DFT results

When the reaction RuCp2 → C10H9Ru* + H* (by C-H scission; RuCp2 = bis(cyclopentadienyl)ruthenium) at a full inhibitor layer of butylphosphonic acid (bound by BuPO3H2 → PC4H10O3* + ½ H2; 5.7 per nm²), less one molecule per cell, on bare Ru(0001) (1.57 nm² cell) is calculated with r2SCAN+rVV10 (remark: an unconfirmed saddle; the reference layer relaxed to a lower form), the Bader charge of the reacting C atom at the transition state is -0.29 e and the Bader charge of the reacting H atom at the transition state is 0.01 e.
We ran r2SCAN+rVV10 on the reaction Hf(MeCp)2Me(OMe) → C14H19HfO* + H* (by C-H scission; Hf(MeCp)2Me(OMe) = methoxo(methyl)bis(methylcyclopentadienyl)hafnium) at a full inhibitor layer of acetic acid (bound by AcOH → C2H3O2* + ½ H2; 7.4 per nm²), less one molecule per cell, on bare W(110) slab (lateral cell area: 1.48 nm²) (remark: an unconfirmed saddle) and found that its Bader charge of the reacting C atom at the transition state is -0.07 e and its Bader charge of the reacting H atom at the transition state is -0.23 e.